{"formula": "magnesia (MgO)", "case": "B incorporated on the Mg sublattice (B(Mg)), B relaxes away from the ideal site, net defect charge -1, phonon scattering by carriers not included", "xc": "r2SCAN + T-matrix and Boltzmann transport", "remark": "this method missed its lab check on dopants that give free carriers; the defect's scattering is probably a little low", "300 K lattice thermal conductivity at a defect density of 1E17 cm-3 [W/m·K]": 53.7, "lattice component of the thermal conductivity at 300 K with 1 × 10¹⁸ defects per cm³ [W/m·K]": 53.4, "lattice heat conductivity for 1 × 10¹⁹ defects per cubic centimeter at 300 K [W/m·K]": 50.4, "κ_L at 300 K with 1 × 10²⁰ defects/cm³ [W/m·K]": 36.2, "lattice thermal conductivity at 300 K for a defect concentration of 1 × 10²¹ cm⁻³ [W/m·K]": 15.6}
{"formula": "indium gallium zinc oxide (ZnInGaO4)", "sg": "R3m", "case": "V_O, orientationally averaged, ordered configuration, Ga1In3-coordinated O site, defect charge +2, 1×10²⁰ defects per cm³, scattering by free carriers not included", "xc": "PBEsol (partly with r2SCAN force constants) + T-matrix and Boltzmann transport", "remark": "the same calculation in r2SCAN missed its lab check on dopants that give free carriers; the defect's scattering is probably a little low; the real, disordered material conducts heat much less well; a lower structure may have been missed; this charge state may not be the stable one", "lattice thermal conductivity (T = 300 K, boundary mean free path Λ_b = 20 nm) [W/m·K]": 4.71, "lattice thermal conductivity (T = 300 K, boundary mean free path Λ_b = 100 nm) [W/m·K]": 7.92, "lattice thermal conductivity (T = 300 K, boundary mean free path Λ_b = 1000 nm) [W/m·K]": 13.4}
{"formula": "cubic diamond (carbon)", "case": "interstitial Co atom (Co(i)), -1 charge state, excluding phonon scattering by free carriers", "xc": "PBEsol (partly with r2SCAN force constants) + T-matrix and Boltzmann transport", "remark": "the same calculation in r2SCAN missed its lab check on dopants that give free carriers; from a small supercell, whose images affect the defect strongly", "300 K lattice thermal conductivity at a defect density of 1E17 cm-3 [W/m·K]": 2280, "lattice component of the thermal conductivity at 300 K with 1 × 10¹⁸ defects per cm³ [W/m·K]": 2070, "lattice heat conductivity for 1 × 10¹⁹ defects per cubic centimeter at 300 K [W/m·K]": 1250, "κ_L at 300 K with 1 × 10²⁰ defects/cm³ [W/m·K]": 377}
{"formula": "4H-SiC", "sg": "P63mc", "case": "Ni on C's site, 4H polytype, quasi-cubic (k) C site, charge +2, Ni relaxed off the site, like an interstitial beside a vacancy, no free-carrier scattering, 1e20 defects/cm³, averaged over directions", "xc": "PBEsol (partly with r2SCAN force constants) + T-matrix and Boltzmann transport", "remark": "the same calculation in r2SCAN missed its lab check on dopants that give free carriers; the defect's scattering is probably a little low; from a small supercell, whose images affect the defect strongly", "lattice thermal conductivity (T = 300 K, boundary mean free path Λ_b = 20 nm) [W/m·K]": 21.7, "lattice thermal conductivity (T = 300 K, boundary mean free path Λ_b = 100 nm) [W/m·K]": 39.9, "lattice thermal conductivity (T = 300 K, boundary mean free path Λ_b = 1000 nm) [W/m·K]": 60.7}
{"formula": "gallium(III) phosphide (GaP)", "case": "Sb incorporated on the Ga sublattice (Sb(Ga)), +2 charge state, excluding phonon scattering by free carriers", "xc": "r2SCAN + T-matrix and Boltzmann transport", "remark": "this method missed its lab check on dopants that give free carriers; the defect's scattering is probably a little low", "300 K lattice thermal conductivity at a defect density of 1E17 cm-3 [W/m·K]": 104, "lattice component of the thermal conductivity at 300 K with 1 × 10¹⁸ defects per cm³ [W/m·K]": 103, "lattice heat conductivity for 1 × 10¹⁹ defects per cubic centimeter at 300 K [W/m·K]": 93.0, "κ_L at 300 K with 1 × 10²⁰ defects/cm³ [W/m·K]": 57.5, "lattice thermal conductivity at 300 K for a defect concentration of 1 × 10²¹ cm⁻³ [W/m·K]": 24.4}
{"formula": "gallium(III) nitride (GaN)", "case": "Mn incorporated on the Ga sublattice (Mn(Ga)), defect conc. 1E20/cm3, q = -1, 5 unpaired e⁻, directional avg., excl. free-carrier scattering", "xc": "r2SCAN + T-matrix and Boltzmann transport", "remark": "this method missed its lab check on dopants that give free carriers; the defect's scattering is probably a little low; leaves out scattering by the defect's spin or reorientation", "lattice thermal conductivity (T = 300 K, boundary mean free path Λ_b = 20 nm) [W/m·K]": 18.6, "lattice thermal conductivity (T = 300 K, boundary mean free path Λ_b = 100 nm) [W/m·K]": 46.6, "lattice thermal conductivity (T = 300 K, boundary mean free path Λ_b = 1000 nm) [W/m·K]": 99.8}
{"formula": "wurtzite AlN", "sg": "P63mc", "case": "Sc on Al's site, neutral, averaged over directions", "xc": "r2SCAN + T-matrix and Boltzmann transport", "remark": "this method missed its lab check", "300 K lattice thermal conductivity at a defect density of 1E17 cm-3 [W/m·K]": 344, "lattice component of the thermal conductivity at 300 K with 1 × 10¹⁸ defects per cm³ [W/m·K]": 340, "lattice heat conductivity for 1 × 10¹⁹ defects per cubic centimeter at 300 K [W/m·K]": 307, "κ_L at 300 K with 1 × 10²⁰ defects/cm³ [W/m·K]": 201, "lattice thermal conductivity at 300 K for a defect concentration of 1 × 10²¹ cm⁻³ [W/m·K]": 84.2}
{"formula": "alpha-Al2O3", "sg": "R-3c", "case": "Sc on Al's site, neutral, 1e20 defects/cm³", "xc": "HSE06 (partly with r2SCAN force constants) + T-matrix and Boltzmann transport", "remark": "the same calculation in r2SCAN missed its lab check", "lattice thermal conductivity perpendicular to the c axis at 300 K [W/m·K]": 32.9, "c-axis lattice thermal conductivity κ_L at 300 K [W/m·K]": 33.5}
{"formula": "gallium(III) arsenide (GaAs)", "case": "interstitial H atom (H(i)), -1 charge state, excluding phonon scattering by free carriers", "xc": "HSE06 (partly with r2SCAN force constants) + T-matrix and Boltzmann transport", "remark": "the same calculation in r2SCAN missed its lab check on dopants that give free carriers; the defect's scattering is probably a little low; from a small supercell, whose images affect the defect strongly", "300 K lattice thermal conductivity at a defect density of 1E17 cm-3 [W/m·K]": 46.1, "lattice component of the thermal conductivity at 300 K with 1 × 10¹⁸ defects per cm³ [W/m·K]": 45.4, "lattice heat conductivity for 1 × 10¹⁹ defects per cubic centimeter at 300 K [W/m·K]": 40.6, "κ_L at 300 K with 1 × 10²⁰ defects/cm³ [W/m·K]": 25.6, "lattice thermal conductivity at 300 K for a defect concentration of 1 × 10²¹ cm⁻³ [W/m·K]": 10.7}
{"formula": "β-Ga2O3", "sg": "C2/m", "case": "Li on Ga's site, tetrahedral Ga site, charge -2, no free-carrier scattering, 1e20 defects/cm³, averaged over directions", "xc": "HSE06 (partly with r2SCAN force constants) + T-matrix and Boltzmann transport", "remark": "the same calculation in r2SCAN missed its lab check on dopants that give free carriers; the change in the bonds probably reaches beyond the atoms calculated", "LTC at 300 K with the defect modelled solely by its mass difference ΔM [W/m·K]": 15.6}
{"formula": "tetragonal rutile stannic oxide", "case": "Ni incorporated on the Sn sublattice (Ni(Sn)), direction-averaged, at a neutral defect density of 1e20 cm^-3", "xc": "r2SCAN + T-matrix and Boltzmann transport", "remark": "this method missed its lab check", "LTC at 300 K with the defect modelled solely by its mass difference ΔM [W/m·K]": 42.9, "LTC at 300 K with the defect modelled solely by changes in interatomic force constants [W/m·K]": 40.4}
{"formula": "zinc(II) oxide (ZnO)", "case": "P incorporated on the O sublattice (P(O)), uncharged, 1 unpaired spin per defect, 1×10^20 defects per cm³, mean over directions", "xc": "r2SCAN + T-matrix and Boltzmann transport", "remark": "this method missed its lab check; leaves out scattering by the defect's spin or reorientation; the change in the bonds probably reaches beyond the atoms calculated", "LTC at 300 K with the defect modelled solely by its mass difference ΔM [W/m·K]": 47.6, "LTC at 300 K with the defect modelled solely by changes in interatomic force constants [W/m·K]": 29.1}